First-principles data

| compound | symmetry | method | remark | energy of formation [eV per atom] | observed |
|---|---|---|---|---|---|
| Ag2GaSiSr | I4mm, No. 107 | r2SCAN | - | -0.3 | - |
| CaMg3O2S2 | C2, No. 5 | r2SCAN+rVV10 | - | -2.3 | - |
| AsB2BaBiO7 | R3, No. 146 | PBEsol | - | -2.1 | - |
| PbSnS2 | C2/m | PET-OMat-S (machine-learned potential) | - | -0.5 | - |
| AsGaInN | Pm, No. 6 | PBEsol | - | 0.0 | - |
| GaAlNP | P-4m2 | PBEsol | - | -0.5 | - |
| C3Mo2NbTa | R3m, No. 160 | HSE06 | - | -0.3 | - |
| NiTi | P4/nmm, No. 129 | r2SCAN+rVV10 | - | -0.3 | NiTi (B2, Pm-3m): formation enthalpy -68 kJ/mol, or -0.35 eV/atom |
| MnNi5P | P4/mmm, No. 123 | AM05 | doubtful: it includes the strain energy of another functional's geometry | -0.3 | - |
| SrAgPd2Ga | I-4m2 | rVV10 | - | -0.5 | - |
| MgYIr4 | F-43m | PET-OMat-S (machine-learned potential) | - | -0.6 | - |
| CaCdCu4 | F-43m, No. 216 | vdW-DF2 | doubtful: it includes the strain energy of another functional's geometry | -0.2 | - |
| Al2BaRh | R-3m, No. 166 | RPA@r2SCAN | - | -0.6 | - |
| HfNbPd4 | Pmmm | HSE06 | doubtful: it includes the strain energy of another functional's geometry | -0.8 | - |
| AuCsS3 | C2/c, No. 15 | HSE06 | - | -0.5 | - |
| As2BaCuZn | I-4m2, No. 119 | rSCAN | - | -0.7 | - |